Simulation summary

We ran spin-polarised G0W0 from HSE06 (with PBE+U's spin-orbit coupling added) on orthorhombic AgNiF3 in Cmcm and found that its conduction band edge spin splitting (HSE06+G0W0 with SOC) is 0.00 eV, its E_g (HSE06+G0W0+SOC) is 5.26 eV and its onset of unoccupied d states measured from E_C (G0W0+SOC, HSE06 starting point) is 2.27 eV. We ran spin-polarised G0W0 from HSE06 (with PBE+U's spin-orbit coupling added) on O3-sodium chromite in R-3m and found that its conduction band edge spin splitting (HSE06+G0W0 with SOC) is 0.00 eV, its E_g (HSE06+G0W0+SOC) is 5.68 eV and its onset of unoccupied d states measured from E_C (G0W0+SOC, HSE06 starting point) is 0.00 eV. We ran spin-polarised G0W0 from HSE06 (with PBE+U's spin-orbit coupling added) on hexagonal cesium nickel fluoride and found that its conduction band edge spin splitting (HSE06+G0W0 with SOC) is 0.15 eV, its E_g (HSE06+G0W0+SOC) is 8.20 eV and its onset of unoccupied d states measured from E_C (G0W0+SOC, HSE06 starting point) is 0.67 eV. We ran spin-polarised G0W0 from HSE06 (with PBE+U's spin-orbit coupling added) on Li2MnO2 in P-3m1 and found that its conduction band edge spin splitting (HSE06+G0W0 with SOC) is 0.00 eV, its E_g (HSE06+G0W0+SOC) is 5.56 eV and its onset of unoccupied d states measured from E_C (G0W0+SOC, HSE06 starting point) is 1.29 eV. We ran spin-polarised G0W0 from HSE06 (with PBE+U's spin-orbit coupling added) on tetragonal vanadium antimonate in I4_1md and found that its conduction band edge spin splitting (HSE06+G0W0 with SOC) is 0.27 eV, its E_g (HSE06+G0W0+SOC) is 2.08 eV and its onset of unoccupied d states measured from E_C (G0W0+SOC, HSE06 starting point) is 1.19 eV. When rhombohedral Li2CoMn3O8 in R-3m is calculated with spin-polarised G0W0 from HSE06 (with PBE+U's spin-orbit coupling added), the conduction band edge spin splitting (HSE06+G0W0 with SOC) is 0.24 eV, the E_g (HSE06+G0W0+SOC) is 2.06 eV and the onset of unoccupied d states measured from E_C (G0W0+SOC, HSE06 starting point) is 0.00 eV.